crystal  space group  method  result
MnYRbTe₃  Cmcm  r2SCAN+rVV10  maximum local spin magnetic moment μ_spin within a sphere 4.25 Bohr magnetons
ZnFe₃C  R3̄m  r2SCAN  maximum local spin magnetic moment μ_spin within a sphere 2.42 Bohr magnetons
NiCoSc₃  Pmmn  r2SCAN  maximum local spin magnetic moment μ_spin within a sphere 0.94 Bohr magnetons
CoGdSi₃  I4mm  r2SCAN  maximum local spin magnetic moment μ_spin within a sphere 7.02 Bohr magnetons
LiPbCrCl6  P-31c  r2SCAN+U  maximum local spin magnetic moment μ_spin within a sphere 2.75 Bohr magnetons
MnCo2InC  P4/mmm  r2SCAN  maximum local spin magnetic moment μ_spin within a sphere 2.64 Bohr magnetons
MnYC₂  P6₃/mmc  r2SCAN  maximum local spin magnetic moment μ_spin within a sphere 2.94 Bohr magnetons
RhMnLa₂O₆  C2/m  r2SCAN+U  maximum local spin magnetic moment μ_spin within a sphere 3.33 Bohr magnetons
Cu2CrCl6  P-1  r2SCAN+U+rVV10  maximum local spin magnetic moment μ_spin within a sphere 2.72 Bohr magnetons
RbWOBr4  C2/m  r2SCAN+U+rVV10  maximum local spin magnetic moment μ_spin within a sphere 0.44 Bohr magnetons
Ga₂CoI₈  C2/m  r2SCAN+U+rVV10  maximum local spin magnetic moment μ_spin within a sphere 2.63 Bohr magnetons
CuHgPdO4  Imma  r2SCAN+U  maximum local spin magnetic moment μ_spin within a sphere 0.67 Bohr magnetons; energy of the lowest competing magnetic order relative to the lowest altermagnetic order -9.6 meV per magnetic atom
SnNiCoHf  F4̄3m  r2SCAN  maximum local spin magnetic moment μ_spin within a sphere 1.42 Bohr magnetons
NpCaK₂Te₄  P2/m  r2SCAN+rVV10  maximum local spin magnetic moment μ_spin within a sphere 3.30 Bohr magnetons
Tl2MnNp2S6  C2/m  r2SCAN+rVV10  maximum local spin magnetic moment μ_spin within a sphere 4.35 Bohr magnetons
K6Co2O5  P42/mnm  r2SCAN+U  maximum local spin magnetic moment μ_spin within a sphere 2.34 Bohr magnetons; energy of the lowest competing magnetic order relative to the lowest altermagnetic order -53 meV per magnetic atom